| Formula | Space group | Functional | Absorption of a small sphere in water (400 to 700 nm) [μm²/μm³] | Absorption of a small sphere in water (700 to 1350 nm) [μm²/μm³] |
|---|---|---|---|---|
| rhombohedral Y3Rh4Zn | R-3m, rhombohedral | r²SCAN | 20 | 5.6 |
| Mo2OsB2 | Pnnm | r²SCAN | 12 | 3.4 |
| orthorhombic Ti2Rh | Cmcm, orthorhombic | r²SCAN | 13 | 3.4 |
| hexagonal LiPt | P-6m2, hexagonal | r²SCAN | 18 | 4.3 |
| monoclinic Cu3GeSeS3 | Cm, monoclinic | r²SCAN | 8.5 | 15 |
| tetragonal Y2Ir3PtSi4 | P-4m2, tetragonal | r²SCAN | 21 | 5.8 |
| orthorhombic YRhSi | Pnma, orthorhombic | r²SCAN | 15 | 6.7 |
| trigonal In2As | P-3m1, trigonal | r2SCAN+rVV10 | 8.7 | 3.9 |